Simulation summary

When tetragonal Re3Ge [I4/mmm] is calculated with r²SCAN, the density of states within about 0.2 eV of the Fermi level is 1.062 states/eV per atom and the mean Fermi velocity is 4.138 10⁵ m/s. We ran GGA-PBEsol on orthorhombic MgIrRuNiC [Pmmm] and found that its density of states within about 0.2 eV of the Fermi level is 0.843 states/eV per atom, its shear modulus (Hill average) is 111.1 GPa, its Young's modulus (Hill average) is 287.5 GPa, its Poisson's ratio (Hill average) is 0.294, its longitudinal speed of sound in a polycrystal is 6.024 km/s and its transverse speed of sound in a polycrystal is 3.254 km/s.